DFT results

Task: estimate the ωB97M-V/SMD//B3LYP-D4 with 12 explicit outer waters result for the [WO2F2(OH)2]³⁻ trianion in the aqueous phase (octahedral, doublet).
Answer: total IAO charge of the explicit outer hydration shell -0.87 e

Q: What does r²SCAN+rVV10 give for the band of the C-C stretch of CH bonded to two C and Ru (mixed with the bend of CH bonded to two C and Ru; the highest in wavenumber of 4 such; 4 modes per cell) at the reacting site after the step RuCp2 → C10H9Ru* + H* (RuCp2 dissociates at a C-H bond of a ring) on clean Ru(0001) (1.0 nm² cell) (remark: not checked against measurements; the product may have lower forms)?
A: The integrated IR absorption intensity per cell, polarised along the surface normal is 0.1 km/mol.

Q: What does LAK on r²SCAN geometries give for an In atom (bonded to 6 O; to 7 O without the defect; 2.21 Å from the defect) at an O vacancy (charge 0; the missing O was bonded to 2 In and 2 Ga; nearest metals Ga at 1.3 Å, In at 1.9 Å, In at 2.2 Å, Ga at 2.6 Å and Ga at 3.6 Å) in amorphous In-Ga oxide (In:Ga = 1:1) (remark: such values missed their lab check, which had only other elements; a learned potential made the glass)?
A: The ¹¹⁵In quadrupolar coupling constant C_Q is -66 MHz.

Q: What does LC-ωPBE-D3(BJ)/SMD//B3LYP-D4 give for the aqueous cleavage of the Si-C bond of Si(OSiH3)(OH)2-CH3 (a cluster model of a low-k organosilicate) by H3PO4 (3 further explicit waters, etchant at 1 mol/L, an alternative to the lowest path found, dissociative path) (remark: this method missed its lab check; rough, as a constrained structure stands in for a saddle)?
A: The effective activation Gibbs energy at 25 °C (maximum rise above the lowest preceding minimum, reactants included) is 182.1 kJ/mol.

Q: What does RPBE//rev-vdW-DF2 give for 5 MoF6 (g) + 13 SiH3CH3 (g) → Mo5Si3 (s) + 10 SiF3CH3 (g) + 18 H2 (g) + 3 CH4 (g) (remark: this method missed its lab check, putting depositions too far uphill)?
A: The ΔE_rxn (electronic) is -35.34 eV, the free energy of reaction, ΔGr, at 200 °C and a partial pressure of 1 bar for each gas is -42.06 eV, the free energy of reaction, ΔGr, at 300 °C and a partial pressure of 1 bar for each gas is -43.38 eV and the free energy of reaction, ΔGr, at 400 °C and a partial pressure of 1 bar for each gas is -44.74 eV.

Task: estimate the r²SCAN+rVV10 result for a T-phase (P42/nmc) HfO2 (101) film with 6 layers of metal ions and vacuum on both sides (indexed on a 3.6 × 3.6 × 5.2 Å cell, with 2 H2O taken up on each face, doped with 2 Al for Hf and 1 O vacancy per 45 Å² cell, dopants in the outermost cation layer at the face with the lower vacuum level before doping) (remark: not checked against measurements; includes the doped film's leaving its phase; sensitive to the arrangement of H).
Answer: change in the vacuum-level step ΔE_vac due to doping (high-E_vac minus low-E_vac surface, labeled before doping) 1.90 eV

Task: estimate the HSE06 on r²SCAN geometries result for an O atom (bonded to 2 In and 1 Ga; to 3 In and 1 Ga without the defect; 3.19 Å from the defect) at an O vacancy (charge 0; the missing O was bonded to 1 In, 2 Ga and 1 Zn; nearest metals Ga at 1.6 Å, Ga at 1.6 Å, In at 2.2 Å, Zn at 2.4 Å and In at 3.7 Å) in amorphous 2:1:1 indium-gallium-zinc oxide (remark: such values missed their lab check; a learned potential made the glass; the sign means little, as η is near 1).
Answer: ¹⁷O NMR quadrupolar coupling parameter C_Q -3.89 MHz

Q: What does LAK on r²SCAN+rVV10 geometries give for 2H-MoS2 (P63/mmc) with Zr on 12.5% of the Mo sites (2.3×10²¹ cm⁻³) (bulk layered crystal, periodic array of neutral dopants, at the undoped r2SCAN+rVV10 lattice, no spin-orbit coupling) (remark: the same calculation in HSE06 missed its lab check)?
A: The conductivity effective mass of the undoped host with the same number of holes in the rigid-band model is 1.09 m0 and the rigid-band unscreened plasma energy of the pristine host at equal hole density is 2.42 eV.